Calculated properties

Calculations on the reaction CH3* + H* → CH4(g) (recombinative desorption) at two top atoms that face each other across a trough (Ga-CH3 and P-H) on otherwise bare GaP(110) surface (computational cell spanning 1.25 nm^2) with r2SCAN+rVV10 yield a C-H distance at the transition state (a bond that the reaction forms) of 1.50 Å, a Ga-C distance at the transition state (a bond that the reaction breaks) of 2.19 Å, a P-H distance at the transition state (a bond that the reaction breaks) of 1.72 Å and a lower bound on the transition state's imaginary frequency of 1282 cm-1.